Calculated properties

[LDA on r2SCAN+rVV10 geometries] a free-standing (001) film of 6 cation layers cut from polar orthorhombic (Pca21) Hf0.5Zr0.5O2, polar axis c, Hf and Zr in alternate planes, 1×2 cell, with 2 × (OH⁻ added on the positive face and H⁺ added on the negative face), doped with 1 N for O and 1 F for O per 53 Å² cell, dopants in the outermost cation layer at the polarization's negative face (remark: not checked against measurements): energy of solution of N from HF and NH3, releasing H2O = 0.085 eV per N
[r2SCAN on r2SCAN+rVV10 geometries] slab model of the orthorhombic Pca21 HfO2 (001) surface (free-standing, 6 cation layers), polar axis c, 1×2 cell, with 2 × (OH⁻ added on the positive face and H⁺ added on the negative face), doped with 2 N for O and 1 O vacancy per 52 Å² cell, dopants in the outermost cation layer at the polarization's negative face (remark: not checked against measurements): N dopant formation energy with NH3 as the source and H2O as the sink = 1.972 eV per N